Simulation summary

r2SCAN run on YSc2Ru (P4/mmm) finished: nearest neighbours (Sc–Ru) = 2.76 Å, nearest neighbours (Y–Y) = 3.26 Å
r2SCAN+U run on TiTa3O6 (R-3) finished: nearest neighbours (Ti–O) = 1.87 Å, nearest neighbours (Ta–O) = 2.04 Å
r2SCAN run on CrSnO₄ (#65) finished: nearest neighbours (Cr–O) = 1.91 Å, nearest neighbours (Sn–O) = 2.03 Å
r2SCAN+U run on Magnéli phase V₈O₁₅ finished: nearest neighbours (V–O) = 1.70 Å
r2SCAN run on BaTeO₄ (#14) finished: nearest neighbours (Te–O) = 1.85 Å, nearest neighbours (Ba–O) = 2.62 Å
r2SCAN+U run on CaFe3Ti4O12 (Im-3) finished: nearest neighbours (Ti–O) = 1.96 Å, nearest neighbours (Fe–O) = 2.06 Å, nearest neighbours (Ca–O) = 2.64 Å
r2SCAN run on LiNbO₂ (#194) finished: nearest neighbours (Li–O) = 2.11 Å, nearest neighbours (Nb–O) = 2.14 Å
r2SCAN run on AlCrTaO₆ (#102) finished: nearest neighbours (Al–O) = 1.90 Å, nearest neighbours (Cr–O) = 1.90 Å, nearest neighbours (Ta–O) = 1.95 Å
r2SCAN+rVV10 run on Li₂PaBr₆ (#162) finished: nearest neighbours (Li–Br) = 2.75 Å, nearest neighbours (Pa–Br) = 2.80 Å
r2SCAN+rVV10 run on Ca₃Rh (#63) finished: nearest neighbours (Ca–Rh) = 2.86 Å
r2SCAN run on ScGe (#63) finished: nearest neighbours (Ge–Ge) = 2.61 Å, nearest neighbours (Sc–Ge) = 2.76 Å
r2SCAN run on thortveitite-type Sc₂Si₂O₇ finished: nearest neighbours (Si–O) = 1.61 Å, nearest neighbours (Sc–O) = 2.09 Å
r2SCAN+rVV10 run on Ba₆PdP (#12) finished: nearest neighbours (Ba–P) = 3.15 Å, nearest neighbours (Ba–Pd) = 3.16 Å
r2SCAN run on Au₂(Se₂O₅)(SeO₃)₂ (#15) finished: nearest neighbours (Se–O) = 1.63 Å, nearest neighbours (Au–O) = 1.98 Å
r2SCAN+rVV10 run on C₉H₆N₃O₇Tb (#2) finished: nearest neighbours (Tb–O) = 2.32 Å
r2SCAN+rVV10 run on Ti₃SbS₈ (#166) finished: nearest neighbours (Ti–S) = 2.44 Å, nearest neighbours (Sb–S) = 2.54 Å